DFT results

With GGA-PBEsol, we obtain for NbTiSi4C6 in Pmm2 a density of states within about 0.4 eV of the Fermi level of 0.213 states/eV per atom, a shear modulus (Hill average) of 83.34 GPa, a Young's modulus (Hill average) of 220.4 GPa, a Poisson's ratio (Hill average) of 0.322, a longitudinal speed of sound in a polycrystal of 8.945 km/s and a transverse speed of sound in a polycrystal of 4.583 km/s. Calculations on In6SeS3 in Pm with r2SCAN meta-GGA yield a density of states within about 0.4 eV of the Fermi level of 0.184 states/eV per atom, a highest zone-centre vibration of the computed cell of 224.9 cm⁻¹ and an energy of mixing from In3Se2 and In3S2 in the R-3m structure of 2.926 meV/atom. Calculations on SrMgScPt2 in F222 with mBEEF yield a density of states within about 0.4 eV of the Fermi level of 0.507 states/eV per atom. Calculations on Co2YGe2 in Fmmm with DFT-LDA yield a density of states within about 0.4 eV of the Fermi level of 0.703 states/eV per atom. Calculations on Co2ScCSi in Fmm2 with GGA-PBEsol yield a density of states within about 0.4 eV of the Fermi level of 0.537 states/eV per atom and a highest zone-centre vibration of the computed cell of 557.3 cm⁻¹. Calculations on Y2CO in R-3m with BEEF-vdW (remark: doubtful: the average over energy may be far from the value at the Fermi level itself, and can even change the other way) yield a density of states within about 0.4 eV of the Fermi level of 0.235 states/eV per atom. Calculations on RuNi3Si8 in Pm-3m with r2SCAN meta-GGA yield a density of states within about 0.4 eV of the Fermi level of 0.212 states/eV per atom. Calculations on ScBaP in P4/nmm with MS-PBEl yield a density of states within about 0.4 eV of the Fermi level of 0.880 states/eV per atom.